Calculated properties

Q: What does PBEsol give for tetragonal Pt4 Ru2 Sc3 Zr3 (I4/mmm)?
A: The bulk modulus is 171 GPa.

Task: estimate the HSE06 result for MoNiGa (I4mm).
Answer: calculated E_gap 0.00 eV

Task: estimate the HSE06 result for orthorhombic Al2 La2 O2 S1 Se3 (Pmc2₁).
Answer: lowest zone-centre optic mode frequency (negative when imaginary) 61.91 cm⁻¹

Task: estimate the LDA result for tetragonal Mo2 Ta1 W5 (I4/mmm).
Answer: DOS near E_F (about ±0.2 eV) 0.455 states/eV per atom